DFT results

Within PBEsol on HSE06 geometries, the Ru_C defect in diamond (C) (charge -1, spin 1/2, about C3v symmetry, nucleus: C with 3 C at 1.49 to 1.51 Å and 1 Ru at 1.83 Å, 1.83 Å from the atom with the most spin, mean of 3 alike) is found to have an isotropic HFCC for ¹³C of 1.28 MHz, an axial component b of the carbon-13 hyperfine tensor (A∥ = a + 2b) of 2.26 MHz and a ∫(ρ↑ − ρ↓) dV over the atom's Voronoi cell of 0.028 electrons. The Ir_Ga defect in indium gallium zinc oxide InGaZnO4 in P2/m, #10 (Ga and Zn ordered in rows, charge 0, spin 1, about Cs symmetry, nucleus: O with 2 Zn at 1.96 Å, 1 Ga at 2.04 Å and 1 Ir at 2.10 Å, 2.1 Å from the atom with the most spin) was studied in HSE06 hybrid DFT, where its ¹⁷O HFC principal value Aii (lowest in magnitude) equals -31.5 MHz, its principal component of A(¹⁷O) with the second-largest magnitude equals -46.7 MHz, its largest-magnitude principal value of the ¹⁷O hyperfine tensor equals -63.5 MHz and its core correction A1c to the ¹⁷O Fermi-contact hyperfine coupling equals 12.6 MHz. Within r2SCAN on HSE06 geometries, the (Ti_Hf–La_Zr) defect complex in ordered Hf0.5Zr0.5O2 in Pc, #7 (polar orthorhombic phase, Hf and Zr in alternate (001) planes, charge -2, spin 1/2, about C1 symmetry, nucleus: Zr with 7 O at 2.05 to 2.26 Å, 3.47 Å from the atom with the most spin) (remark: hardly checked against measurements for such a metal; the isotropic part is numerically unsure by about 3 MHz; the isotropic part lacks core polarization; in a test radical the isotropic part was over 25% off the all-electron value) is found to have an a_iso(⁹¹Zr) of -2.05 MHz. Ag adatom at a close-packed Ir(100) step was studied in transition-state theory on RPBE with r2SCAN+rVV10's prefactor (remark: the same calculation in r2SCAN+rVV10 missed its lab check on barriers), where its intralayer hop rate per path on the terrace, 25 °C equals 1.1e+06 s⁻¹, its intralayer hop rate per path on the terrace, 100 °C equals 2e+07 s⁻¹, its intralayer hop rate per path on the terrace, 250 °C equals 5.7e+08 s⁻¹ and its intralayer hop rate per path on the terrace, 400 °C equals 3.6e+09 s⁻¹. the (EtCp)Rh(CO)2 + CH3SH gas-phase protolysis to Rh(CH3S)(CO)2 + EtCpH (EtCpH: 1-ethylcyclopentadiene) was studied in PBE0-D3(BJ)//ωB97X-D3(BJ) (remark: the same calculation in ωB97M-V missed its lab check on transition metals' reaction enthalpies), where its 298 K reaction enthalpy equals 100.8 kJ/mol. An O atom (neighbours Ga at 1.87 Å (which has 4 O), Ga at 2.00 Å (5 O), In at 2.11 Å (4 O), In at 2.56 Å (5 O)) in amorphous ternary oxide containing indium and gallium in a mole ratio of 1 to 1 (sample 5, generated by quenching, no defect introduced, smeared by 1 eV, energy axis anchored to the peak position measured for ZnO) was studied in r2SCAN with half a core hole (remark: such values missed their lab check; a learned potential made the glass), where its O K-edge onset energy (σ = 0.25 Mb) equals 531.63 eV, its center of gravity of the O K-edge absorption from 528 to 548 eV equals 538.90 eV, its O K-edge XANES peak energy (peak 1 of 3) equals 534.3 eV, its O K-edge photoabsorption peak location (no. 2 of 3) equals 536.5 eV and its energy of the 3rd of 3 absorption maxima at the oxygen K edge equals 538.9 eV. Within optB88-vdW//rev-vdW-DF2, the dissociation of BH2N(C(CH3)(NCH(CH3)2))(CH(CH3)2)* into iPr-amd* and BH2* on the Cu(111) surface (iPr-amd: N,N'-diisopropylacetamidinate) (remark: the same calculation in rev-vdW-DF2 missed its lab check; a lower, chelated state may have been missed) is found to have an activation barrier relative to the adsorbed reactant of 1.18 eV. the reaction Al(CH3CH(CH2)CH3)3* → Al(CH3CH(CH2)CH3)2* + CH3CH(CH2)CH3* on Al-terminated θ-CuAl2(001) precovered with 1.6 hfac per nm² (1.83 nm² cell, hfac: hexafluoroacetylacetonate) was studied in optB88-vdW//rev-vdW-DF2 (remark: the same calculation in rev-vdW-DF2 missed its lab check on clean surfaces' barriers; the surface itself rearranges; it may split as it lands; the barrier may be far too high, as the top wasn't joined to the reactant; no saddle, as the path falls straight to the products), where its peak energy of the proposed reaction pathway with respect to the adsorbed reactant equals 0.44 eV. the In_Si defect 5.0 Å beneath the Ni/Si-terminated (010) surface of NiSi (b < a < c setting) was studied in rev-vdW-DF2, where its vertical position of In above the clean surface's outermost atoms equals -4.88 Å, its In displacement from the ideal lattice site equals 0.14 Å, its r(In–nearest Ni) equals 2.48 Å, its r(In–nearest Si) equals 2.79 Å, its Bader charge on In equals 0.50 e and its largest shift in a host atom's position equals 0.31 Å. An O atom (bonded to 3 Al at 1.75 to 1.84 Å; 3.0 Å from the defect's centre; 2.8 Å into the amorphous Al2O3 from the interface) at an O vacancy with 2 N in place of 2 O beside it (charge +6; 0.1 Å into the amorphous Al2O3 from the interface) in a stack of a-Al2O3 on a-InGaZnO4 was studied in HSE06 ΔSCF (remark: atoms' shifts narrowly missed their lab check; one small model of the interface; includes a wider rearrangement of the stack; an unsure alignment; atoms move off their sites), where its O 1s XPS peak shift toward higher binding energy from the average position inside the amorphous Al2O3 before the defect is introduced equals 2.90 eV. Within r2SCAN on HSE06 geometries, Sb on Si's site next to Se on Si's site in diamond cubic Si in Fd-3m (charge 0, spin 1/2, about C3v symmetry, nucleus: Si with 4 Si at 2.35 to 2.36 Å, 3.86 Å from the atom with the most spin, mean of 3 alike) (remark: probably depends on the cell's size) is found to have a ∫(ρ↑ − ρ↓) dV over the atom's Voronoi cell of 0.011 electrons. The reaction O-H* + As(NMe2)3 → O-As(NMe2)2* + HNMe2 (first ligand exchange) on hydroxylated α-Al2O3(0001) surface with 15.3 nm⁻² of bridging OH (computational cell spanning 1.37 nm^2) was studied in RPBE//r2SCAN+rVV10 (remark: r2SCAN+rVV10 missed its lab check on barriers), where its energy barrier relative to the adsorbed reactants equals 1.52 eV, its ΔETS (vs. separated reactants) equals 2.09 eV and its reverse activation barrier Ea,r with respect to the adsorbed products equals -0.05 eV. a regular Si-N bond near the interface of Si3N4 on the polar faces of Al0.25Ga0.75N (1.1 Å into the amorphous Si3N4 from interface 2, the N face, (000-1), of Al0.25Ga0.75N against Si3N4, total charge 0, reaction: Si-N + H2 → Si-H + H-N) was studied in HISS (remark: one path at one site in one model; the bonds that change differ from those named; not checked against measurements), where its Ea (forward) equals 2.33 eV, its reverse reaction barrier equals 2.44 eV and its energy change of the reaction (products minus reactants) equals -0.11 eV. Within r2SCAN meta-GGA, the 24 In atoms in amorphous multicomponent oxide with In, Ga and Zn cations in a mole ratio of 2:1:3 (non-defective cell, melt-quench realization 4) (remark: not checked against measurements; a learned potential made the glass) is found to have a σ of the initial-state In 1s CLS over atoms of 0.30 eV, a minimum initial-state In 1s binding energy shift relative to the mean of -0.75 eV and an initial-state EB,max − ⟨EB⟩ for the In 1s level of these atoms of 0.53 eV. Within RPBE at r2SCAN's lattice, Mg on Si's site next to S on C's site in 4H-SiC in P63mc (4H polytype, charge 0, C3v symmetry, local vibrational mode: the 3rd highest of 3, mostly of atoms other than the defect's Mg, in a phonon gap) (remark: its lab check passed, but had no case like this) is found to have a ν_harm of 686 1/cm. Within ωB97M-V//ωB97X-D3(BJ), the gas-phase dissociation BMe2(NiPr2) → BMe2 + NiPr2 (remark: not checked against measurements) is found to have a bond dissociation energy at 0 K of 5.16 eV. Within r2SCAN meta-GGA, the tungsten silicide W5Si3 in I4/mcm, #140 (W5Si3-type crystal, [1-11] shear loading on (110), cell otherwise free to relax) is found to have a bond distance r_W–Si (bond with the largest elongation, shear strain 17.5%) of 2.901 Å, a bond distance r_W–Si (bond with the largest elongation, shear strain 21%) of 2.995 Å, a bond distance r_W–Si (bond with the largest elongation, shear strain 22.8%) of 3.065 Å and a bond distance r_W–Si (bond with the largest elongation, shear strain 24.5%) of 3.153 Å. Within HSE06 on r2SCAN geometries, an O atom (bonded to 3 Ga; 2.90 Å from the defect) at an O vacancy holding one H (charge -1; as H on metal; the missing O was bonded to 3 Ga; nearest metals Ga at 1.7 Å, Ga at 1.9 Å, Ga at 2.1 Å, Ga at 3.1 Å and Ga at 3.3 Å) in amorphous form of Ga2O3 (remark: such values missed their lab check; a learned potential made the glass; metals trap two of the electrons; includes a lasting rearrangement of the glass) is found to have a ¹⁷O C_Q of 5.11 MHz. Within r2SCAN meta-GGA, the (S_N–B_Ga) defect complex in gallium nitride GaN (charge +1, Cs symmetry, local vibrational mode: the 5th highest of 8, in a phonon gap) (remark: its lab check passed, but had no case like this) is found to have an isotopic shift Δν in the harmonic approximation (¹⁰B relative to ¹¹B at the B atom of the defect) of 4.0 1/cm. Hf migration by the vacancy mechanism in Ru2Al3 in I4/mmm (on Al's site, paired with a vacancy of Al) was studied in RPBE on r2SCAN geometries (remark: the same calculation in r2SCAN missed its lab check; a lower, disordered structure isn't counted; an upper bound), where its activation energy of diffusion at a fixed vacancy concentration equals 1.29 eV. An O atom (neighbours Ga at 1.84 Å (which has 4 O), Ga at 1.91 Å (5 O), In at 2.37 Å (5 O), In at 2.39 Å (6 O); 3.91 Å from the defect) at an O vacancy holding one H (charge -1; as H on metal; the missing O was bonded to 2 In, 1 Ga and 1 Zn; nearest metals In at 1.7 Å, Zn at 2.2 Å, Ga at 2.3 Å, In at 3.1 Å and Ga at 3.4 Å) in amorphous In-Ga-Zn oxide (In:Ga:Zn = 2:3:1) was studied in r2SCAN meta-GGA (remark: such values missed their lab check; a learned potential made the glass; it may ionize in a larger cell; metals trap two of the electrons, and in HSE06 such forms are almost never as stable as charge +1), where its ¹⁷O C_Q equals 2.59 MHz and its asymmetry parameter η of the electric field gradient tensor equals 0.45. the product complex of the gas-phase abstraction Pt(acac)2 + O → Pt(CH3C(O)CHC(CH2)O)(acac) + OH (triplet; acac: acetylacetonate) was studied in ωB97X-D3(BJ), where its entropy relative to the separated reactants at 298 K and 1 bar equals -104.8 J/(mol K), its Pt–O bond length (additional bond between the reactants) equals 1.94 Å, its Mayer bond order for the additional inter-reactant Pt-O bond equals 0.98, its overall charge on the first reactant's atoms by Hirshfeld (stockholder) partitioning equals 0.40 e and its Nα − Nβ on the first reactant fragment equals 1.93. the reaction HCOOH* + O* → HCOO* + OH* on Ru(0001) precovered with 5.9 O per nm² (periodic surface cell of 1.02 square nanometres) was studied in harmonic transition-state theory on optB88-vdW//rev-vdW-DF2 (remark: the same calculation in rev-vdW-DF2 missed its lab check on clean surfaces' barriers), where its log10 k_fwd (s⁻¹ per site, unit coverages) at 200 °C equals 10.8, its log10 k_fwd (s⁻¹ per site, unit coverages) at 300 °C equals 11.2, its log10 k_fwd (s⁻¹ per site, unit coverages) at 400 °C equals 11.5 and its log10 of the backward rate constant in site⁻¹ s⁻¹ at 300 °C and unit coverages equals 8.5. Within DD-r2SCAN, the Os_Cd defect in cadmium telluride CdTe (net spin moment: 2 μB for charge 0, 3 μB for charge -1) (remark: the spin is unsure) is found to have a (0/-) CTL above the VBM of 1.42 eV and a (0/-) CTL below the CBM of 0.38 eV.